Calculations on a Co-on-Mo substitution (Co_Mo) in cubic AlMo3 (space group Pm-3n) with PBEsol on r2SCAN geometries yield a μ(Co) of 0 Bohr magnetons.

Calculations on the solute Co on the (111) surface of Cu (space group Fm-3m) (unreconstructed, with the A step (close-packed, with a square microfacet), on the vicinal (557) surface with terraces 12.4 Å wide, one Co per 7.6 Å of step, with Co in place of a top-layer Cu atom at the step's foot) with LDA on rescaled PBEsol geometries yield a μ(Co) of 1.0 Bohr magnetons.

Calculations on Co on Rh's site in RhAl (space group Pm-3m) with RPBE on r2SCAN geometries yield a μ(Co) of 0.3 Bohr magnetons.

With RPBE on rescaled PBEsol geometries, we obtain for the Co solute atom at the (0001) surface of hexagonal Ru (space group P6_3/mmc) ((01-19) vicinal slab, no reconstruction, alternating A/B steps, avg. terrace width 10.5 Å, step type: B (close-packed, triangular microfacet), coverage: 1 Co per 8.1 Å of step, configuration: step-attached adatom) a μ(Co) of 1.8 Bohr magnetons.